- CsRbCdNiF6 (F-43m), no spin: MS0 (remark: doubtful: it includes the strain energy of another functional's geometry) total energy minus that of the run with ferromagnetic starting moments 2114 meV per Ni atom
- Zr3TaSe8 (zirconium tantalum selenide) (R-3m): rVV10 crystal density 5.844 g/cm3, average nearest-neighbor distance ⟨dNN⟩ 2.673 Å, cell parameter a 7.486 Å, lattice parameter c 19.08 Å, mean bond length between the Ta site and its 6 nearest neighbours 2.645 Å
- ScAl6GaAs8 (scandium aluminum gallium arsenide) (P3m1): DD-r2SCANH calculated bandgap energy 1.72 eV
- LiGaCl3Br (P1): PBEsol static dielectric constant κ 4.3
- dimorphite (As4S3) (Pnma), +0.5% biaxial strain in the (001) plane: mBEEF hole effective mass mh* harmonically averaged over directions 2.151 m_0
- H4CuO2Cl2 (Pmna), at 2.5 GPa: HSE06+D3(BJ) calculated bandgap energy 3.28 eV
- Zn8Sn (I4/mmm): r2SCAN ΔEf 0.11 eV atom⁻¹
- MgCuO2 (magnesium copper oxide) (I4mm): HSE06+D3(BJ) (remark: doubtful) ΔEf -1.37 eV atom⁻¹